compound; functional; remark; result
CH3C(C)C adsorbed on Ru(0001); RPBE//rev-vdW-DF2; the same calculation in rev-vdW-DF2 missed its lab check; formation energy (against CH4(g) and H2(g)) 4.91 eV
Mo(111) with adsorbed SiH₂N(CH₃)₂; rev-vdW-DF2; this method missed its lab check; formation energy (against CH4(g), NH3(g), SiH4(g) and H2(g)) -1.67 eV